Calculated properties

Li2CoIn8 in P4/mmm
functional: DFT-r2SCAN
Co 3d projected DOS at the Fermi level (states/eV per Co atom): 0.93
In 5s projected DOS at the Fermi level (states/eV per In atom): 0.075
In 5p projected DOS at the Fermi level (states/eV per In atom): 0.27

Gd2Ni2In in Cmmm
functional: DFT-r2SCAN
⟨q_Bader⟩(Gd): 1.39 e
⟨q_Bader⟩(Ni): -0.97 e
⟨q_Bader⟩(In): -0.83 e